Computed values

| Crystal | Case | Theory | Remark | Zero point energy (ZPE) [eV] |
|---|---|---|---|---|
| gaseous Nb(NtBu)Br3⁺ | doublet, cation of: tribromo(tert-butylimido)niobium | ωB97X-D3(BJ) | - | 3.505 |
| gaseous TiCl3(OEt)⁺ | doublet, cation of: trichloro(ethoxo)titanium | ωB97X-D3(BJ) | the ion is at best metastable | 1.931 |
| gaseous SeH(NMe2) | name: (dimethylamido)hydridoselenium | ωB97X-D3(BJ) | - | 2.473 |
| gaseous MoCl5(AsH3) | name: (arsine)pentachloromolybdenum | ωB97X-D3(BJ) | - | 0.890 |